First-principles data

Within r2SCAN, Ba3ZrNb2O9 [P4/mmm] is found to have a density of 6.521 g/cm³, a mean distance to the nearest neighbour of 2.227 Å, a lattice constant a of 4.130 Å, a lattice constant c of 12.43 Å and a mean distance from the Zr site to its 6 nearest neighbours of 2.086 Å.